HISS gives interstitial C near the interface of SiO2 on the polar faces of 4H-SiC (0.6 Å into the amorphous SiO2 from interface 2, the C face, (000-1), of 4H-SiC against SiO2, bonded to 1 C + 2 O at charge +2, bonded to 1 C + 1 H + 1 O + 1 Si at charge -2) (remark: one site in one model; includes a wider rearrangement of the stack; the same calculation in HSE06 missed its lab check) a transition level above valence band of 4H-SiC (+2/0) of 0.71 eV.